Task: estimate the PBEsol ΔSCF on r2SCAN geometries result for the Cu-Sr pair (Cu_{i}–Sr_{Hf}) in monoclinic HfO2 [P21/c] (charge -1, atom: Cu with 5 O at 1.95 to 2.53 Å and 3 Hf at 2.49 to 2.78 Å, part of the defect) (remark: such values missed their lab check, which had only other elements).
Answer: Cu 2p core-level shift with respect to Cu_Hf in the -3 charge state 2.48 eV